Simulation summary

At the PBEsol level, SrGe2Se3 (Immm) (on the lattice of SrSn2Se3) shows a calculated bandgap of 1.07 eV.
According to HSE06, orthorhombic In5B2P5As2 (Imm2, No. 44) has a calculated bandgap of 0.58 eV.
According to HSE06, tetragonal strontium zirconate (pressurized to 6 GPa) has a calculated bandgap of 5.38 eV.
According to r²SCAN+rVV10, trigonal ordered Zn0.5Hg0.5S0.25Se0.75 (P3m1, No. 156) ((0001) biaxial strain, ε_∥ = +2.4%, ε_⊥ = 0) has a calculated bandgap of 0.18 eV.
According to HSE06+D3, rhombohedral LaClAt2 (R3m, No. 160) (+3% biaxial strain parallel to (0001)) has a calculated bandgap of 2.77 eV.
According to r²SCAN, hexagonal In3PdIrHf3 (P-6, No. 174) (in the unit cell of Ti3IrPdIn3) has a calculated bandgap of 0.00 eV.
At the r²SCAN-L level, TaNi4Al5 (P4/mmm) shows a calculated bandgap of 0.00 eV.
At the r²SCAN level, orthorhombic IrW (Cmmm, No. 65) shows a calculated bandgap of 0.00 eV.
According to HSE06, tetragonal bismuth oxytelluride (Bi2O2Te) (I4/mmm, No. 139) (-0.5% [110] uniaxial strain) has a calculated bandgap of 0.29 eV.
According to GW (G0W0 from r²SCAN), monoclinic C10H12N2 (Cc, No. 9) (pressurized to 1 GPa) has a calculated bandgap of 4.81 eV.
At the r²SCAN level, tetragonal Sn3AuBa (I4mm, No. 107) (-2% biaxial strain parallel to (001)) shows a calculated bandgap of 0.00 eV.
At the HSE06+D3(BJ) level, orthorhombic C2N2S2Se (Pnma, No. 62) (+3.6% biaxial strain parallel to (001)) shows a calculated bandgap of 3.22 eV.